First-principles data

| compound | space group | case | theory | thermopower at 900 K for a doping level of 1e+18 cm⁻³ [μV K⁻¹] | thermopower at 900 K for a doping level of 1e+19 cm⁻³ [μV K⁻¹] | thermopower at 900 K for a doping level of 1e+20 cm⁻³ [μV K⁻¹] | thermopower at 900 K for a doping level of 1e+21 cm⁻³ [μV K⁻¹] |
|---|---|---|---|---|---|---|---|
| α-HgI2 | No. 137 | mobile holes (h⁺) | HSE06+SOC | 644 | 447 | 263 | 126 |